First-principles data

Si2OS3 (P-31m) by r2SCAN+rVV10 -> formation energy -1.3 eV per atom
Er2PdH6 (I4/mmm) by r²SCAN -> formation energy -0.6 eV per atom
Cs4Hf3O7(O2) (P-1) by r²SCAN -> formation energy -2.7 eV per atom
Y$_3$Au$_3$Bi$_4$ (R3m, No. 160) by r2SCAN+rVV10 -> formation energy -0.7 eV per atom
Ca5Zn4V6O24 (I4122) by r2SCAN+U -> formation energy -2.6 eV per atom
NaFeS2 (I-42d) by r²SCAN -> formation energy -0.9 eV per atom
Fe$_3$GaTe$_2$ (P6$_3$/mmc, No. 194) by PBEsol -> formation energy -0.1 eV per atom
Mg4Zr3N7 (R3) by r²SCAN -> formation energy -1.4 eV per atom
Rb$_3$ReO$_5$ (P3$_1$21, No. 152) by r2SCAN0 -> formation energy -1.9 eV per atom
HfGeTe (P4/nmm, No. 129) by r2SCAN+D4 -> formation energy -0.8 eV per atom
Fe$_5$Ti$_2$WO$_{12}$ (P1, No. 1) by r2SCAN+U -> formation energy -2.1 eV per atom
La$_4$Al$_4$Ge$_6$Si$_{12}$O$_{13}$ (Immm, No. 71) by r²SCAN -> formation energy -1.9 eV per atom
Na$_3$IrB (P4/nmm, No. 129) by r²SCAN -> formation energy -0.2 eV per atom
TiH$_2$ (R$\bar{3}$m, No. 166) by vdW-DF3-opt2 -> formation energy -0.5 eV per atom; vs measured: TiH2 (cubic, Fm-3m): formation enthalpy -144 kJ/mol (298 K)